Simulation summary

| Crystal | System | Functional | Remark | Core-level C 1s binding energy (from the vacuum level of the adsorbate-free surface, calibrated to one measured line) [eV] |
|---|---|---|---|---|
| dehydrated a-SiO2 surface carrying free OH groups (1.4 per nm²) alongside strained, exposed Si atoms | C atom (bonded to H, 2 C and Ru; one of 9 alike) of intact adsorbed (benzene)(1,3-cyclohexadiene)ruthenium, areal coverage of 0.69 per square nanometer | PBEsol ΔSCF on r²SCAN+rVV10 geometries | its lab check passed, but had no case like this; one small patch, and a learned potential made the glass; the surface is metastable, as it has a lower form | 292.15 |